Simulation summary

| Crystal | Space group | Functional | Remark | Net magnetic moment [μB per atom] | lab value |
|---|---|---|---|---|---|
| rhombohedral Ca$_4$ZnO$_5$ | R-3m, #166 | r2SCAN | - | 0.00 | - |
| Co3SmB2 | P6/mmm | PBEsol | 4f moments left out | 0.00 | saturation moment per atom 0.0297 μB |
| Th3Au | Cmcm | r2SCAN+rVV10 | - | 0.00 | - |
| orthorhombic ScFeAl | Amm2, #38 | r2SCAN | - | 0.57 | - |